{"formula": "ordered Mg0.25Zn0.75Se", "sg": "P-43m", "case": "Al_Zn center, ordered phase of the alloy", "xc": "DD-RSH-CAM", "distance from the Al atom to its nearest neighbour, Se (charge +1) [Å]": 2.39, "displacement of the Al atom from the lattice site (charge +1) [Å]": 0.00}